Computed values

With PBE, we obtain for the (100) surface plane of GaScO3 in C2/m, #12 (12.7 Å thin film) an E_surf of 0.5 J/m2. Calculations on the (001) surface of PdAl in P213 (7.4 Å film) with PBEsol (remark: doubtful: it includes the strain energy of another functional's geometry) yield an E_surf of 1.6 J/m2. Calculations on the (100) surface plane of orthorhombic magnesium germanium nitride (11.0 Å thin film) with AM05 (remark: doubtful: it includes the strain energy of another functional's geometry) yield an E_surf of 1.8 J/m2. Calculations on the (001) surface plane of PtCu2Al2 in C2/m, #12 (17.8 Å thin film) with PBE yield an E_surf of 1.4 J/m2. With r2SCAN, we obtain for the (11-20) surface plane of HgCdSTe in R3m, #160 (4.4 Å thin film) an E_surf of 0.2 J/m2. Calculations on the (010) surface of Si2GeN4 in P21/m (4.4 Å film) with PBE (remark: doubtful: it includes the strain energy of another functional's geometry) yield an E_surf of 2.6 J/m2. With PBE, we obtain for the (100) surface plane of Ruddlesden-Popper rubidium tetrachlorocadmate (10.4 Å thin film) (remark: doubtful: it includes the strain energy of another functional's geometry) an E_surf of 0.1 J/m2. Calculations on the (11-20) surface plane of ordered Mg0.5Cd0.5Te in P3m1, #156 (9.1 Å thin film) with PBE (remark: doubtful: it includes the strain energy of another functional's geometry) yield an E_surf of 0.2 J/m2. With PBEsol, we obtain for the (010) surface plane of WSiGe in Pmmn, #59 (12.0 Å thin film) an E_surf of 2.2 J/m2. With PET-OMAD-S (machine-learned potential), we obtain for the (100) surface plane of LuOs2Si2 in I4/mmm, #139 (6.2 Å thin film) an E_surf of 2.5 J/m2. Calculations on the (001) surface of MnP-type NiSi in Pnma (5.5 Å film) with PBE (remark: doubtful: it includes the strain energy of another functional's geometry) yield an E_surf of 2.0 J/m2. Calculations on the (001) surface plane of orthorhombic chromium monoboride (5.8 Å thin film) with PBEsol (remark: doubtful) yield an E_surf of 4.3 J/m2. With PET-OMat-S (machine-learned potential), we obtain for the (010) surface plane of PdNi2 in Immm, #71 (3.5 Å thin film) an E_surf of 1.9 J/m2. Calculations on the (11-20) surface plane of In3PAs2 in P3m1, #156 (6.4 Å thin film) with PBE (remark: doubtful: it includes the strain energy of another functional's geometry) yield an E_surf of 0.5 J/m2. With r2SCAN, we obtain for the (10-10) surface plane of wurtzite cadmium sulphide in P6_3mc, #186 (3.6 Å thin film) an E_surf of 0.3 J/m2. Calculations on the (101) surface plane of PdPb2 in I4/mcm, #140 (8.9 Å thin film) with PET-OMAD-S (machine-learned potential) yield an E_surf of 0.6 J/m2. With PET-OMat-S (machine-learned potential), we obtain for the (11-20) surface plane of Ga3Al2P2As3 in R3m, #160 (8.0 Å thin film) an E_surf of 0.7 J/m2. Calculations on the (11-20) surface plane of CsICl2 (cesium dichloroiodide) in R-3m, #166 (15.0 Å thin film) with LDA yield an E_surf of 0.1 J/m2. Calculations on the (010) surface plane of TiSi (titanium monosilicide) in Cmmm, #65 (8.2 Å thin film) with PBEsol yield an E_surf of 1.4 J/m2. Calculations on the (010) surface plane of HfTaNbC3 in Imm2, #44 (6.7 Å thin film) with PET-MAD-S 1.6 (machine-learned potential) yield an E_surf of 1.7 J/m2. Calculations on the (11-20) surface plane of hexagonal cadmium telluride (9.3 Å thin film) with PBEsol+D3(BJ) yield an E_surf of 0.5 J/m2. With LDA, we obtain for the (010) surface plane of NiAl3 (nickel trialuminide) in C2/m, #12 (6.9 Å thin film) an E_surf of 1.4 J/m2. Calculations on the (111) surface plane of pyrite-type palladium diselenide (10.9 Å thin film) with PBE yield an E_surf of 0.6 J/m2. Calculations on the (100) surface plane of FePdAs2Se2 in P2_1, #4 (5.8 Å thin film) with PBEsol (remark: doubtful) yield an E_surf of 0.9 J/m2. With PBE, we obtain for the (010) surface plane of ordered Hf0.5Ti0.5Si2 in Amm2, #38 (5.4 Å thin film) an E_surf of 2.0 J/m2. Calculations on the (010) surface plane of ScGa2Al3N6 in C2/m, #12 (8.9 Å thin film) with RPBE (remark: doubtful: it includes the strain energy of another functional's geometry) yield an E_surf of 2.5 J/m2. With PBEsol, we obtain for the (11-20) surface of 2H-CuAlO2 in P63/mmc (5.7 Å film) an E_surf of 1.4 J/m2. Calculations on the (100) surface plane of VNbO4 in Imm2, #44 (8.0 Å thin film) with PBE yield an E_surf of 0.5 J/m2. Calculations on the (100) surface of Cu2Zn in I4/mmm (5.3 Å film) with PBE (remark: doubtful: it includes the strain energy of another functional's geometry) yield an E_surf of 1.2 J/m2. Calculations on the (11-20) surface plane of ordered Mg0.2Zn0.8S in R3m, #160 (5.8 Å thin film) with LDA (remark: doubtful: it includes the strain energy of another functional's geometry) yield an E_surf of 0.7 J/m2. Calculations on the (11-20) surface plane of In2GaSb3 in P3m1, #156 (9.0 Å thin film) with PBEsol yield an E_surf of 0.4 J/m2. With PBEsol, we obtain for the (111) surface of Mo in Im-3m (6.3 Å film) an E_surf of 3.5 J/m2. Experimentally, Mo (Im-3m) has a mean surface energy of 1.96 J/m² (at melting point).